crystal, symmetry, system, theory, remark, result
4H-SiC, P63mc, Mg on Si's site next to Mg on Si's site, hybrid DFT (HSE06), Mg_Si–Mg_Si(-4) may not be converged; Mg_Si–Mg_Si can rearrange into a lower defect, binding energy (positive if they attract) (Mg_Si(-2) + Mg_Si(-2) → Mg_Si–Mg_Si(-4)) -1.96 eV
ZnGaInO₄, P2/m, "nearest-neighbor Sn_Ga–Sn_Ga pair, alloy in an ordered configuration", DFT (r2SCAN), -, binding energy (positive if they attract) (Sn_Ga(+1) + Sn_Ga(+1) → Sn_Ga–Sn_Ga(+2)) -0.43 eV
ZrSiO4, I41/amd, vacancy of Si next to interstitial H, hybrid DFT (HSE06), the host may rearrange around v_Si–H_i(0); the host may rearrange around v_Si(-1); v_Si can rearrange into a lower defect, binding energy (positive if they attract) (v_Si(-1) + H_i(+1) → v_Si–H_i(0)) 2.45 eV
theta-Al₂O₃, C2/m, nearest-neighbor V_Al–V_O pair, PBE0, -, binding energy (positive if they attract) (v_Al(0) + v_O(+2) → v_Al–v_O(+2)) 1.59 eV; binding energy (positive if they attract) (v_Al(-1) + v_O(+2) → v_Al–v_O(+1)) 2.68 eV; binding energy (positive if they attract) (v_Al(-2) + v_O(+2) → v_Al–v_O(0)) 3.75 eV
alpha-quartz SiO₂, P3₂21, nearest-neighbor Zr_Si–Cuᵢ pair, hybrid DFT (HSE06), -, binding energy (positive if they attract) (Fermi level at the valence band's top) 0.47 eV; binding energy (positive if they attract) (Fermi level at mid-gap) 0.37 eV; binding energy (positive if they attract) (between neutral defects) 0.76 eV
HfO₂, Pca2₁, nearest-neighbor Ti_Hf–Y_Hf pair, PBE0, -, binding energy (positive if they attract) (Ti_Hf(0) + Y_Hf(0) → Ti_Hf–Y_Hf(0)) 0.29 eV; binding energy (positive if they attract) (Ti_Hf(0) + Y_Hf(-1) → Ti_Hf–Y_Hf(-1)) 0.15 eV; binding energy (positive if they attract) (Ti_Hf(-1) + Y_Hf(-1) → Ti_Hf–Y_Hf(-2)) -0.10 eV; binding energy (positive if they attract) (Ti_Hf(-2) + Y_Hf(-1) → Ti_Hf–Y_Hf(-3)) -0.31 eV
c-Si, -, nearest-neighbor Se_Si–V_Si pair, hybrid DFT (HSE06), -, binding energy (positive if they attract) (Se_Si(+1) + v_Si(0) → Se_Si–v_Si(+1)) 2.46 eV; binding energy (positive if they attract) (Se_Si(+1) + v_Si(-1) → Se_Si–v_Si(0)) 2.62 eV; binding energy (positive if they attract) (Se_Si(0) + v_Si(-1) → Se_Si–v_Si(-1)) 2.49 eV
ordered Hf₀.₅Zr₀.₅O₂, Pc, "nearest-neighbor Sr_Hf–W_Hf pair, alloy in an ordered configuration", hybrid DFT (HSE06), some electrons of Sr_Hf–W_Hf(-5) may be the host's own; Sr_Hf–W_Hf(-5) may not be converged; some electrons of W_Hf(-3) may be the host's own, binding energy (positive if they attract) (Sr_Hf(-2) + W_Hf(-3) → Sr_Hf–W_Hf(-5)) -0.47 eV
monoclinic ZrO₂, P2₁/c, nearest-neighbor Nb_Zr–Oᵢ pair, DFT (r2SCAN), Nb_Zr–O_i(+1) is lower with its parts further apart, binding energy (positive if they attract) (Nb_Zr(+1) + O_i(0) → Nb_Zr–O_i(+1)) -0.15 eV
zinc-blende GaAs, F4̄3m, nearest-neighbor O_As–Si_Ga pair, hybrid DFT (HSE06), the host may rearrange around O_As(-1), binding energy (positive if they attract) (O_As(-1) + Si_Ga(+1) → O_As–Si_Ga(0)) 0.91 eV
A-La₂O₃, -, nearest-neighbor Zr_La–V_La pair, hybrid DFT (HSE06), the host may rearrange around Zr_La–v_La(+1); the host may rearrange around v_La(0), binding energy (positive if they attract) (Fermi level at the host's own trapped hole's level) 0.64 eV
2H-WS₂, -, nearest-neighbor Mo_W–Hᵢ pair, hybrid DFT (HSE06), -, binding energy (positive if they attract) (Fermi level at the valence band's top) 0.00 eV; binding energy (positive if they attract) (Fermi level at mid-gap) 0.00 eV; binding energy (positive if they attract) (Fermi level at the conduction band's bottom) 0.27 eV; binding energy (positive if they attract) (between neutral defects) 0.24 eV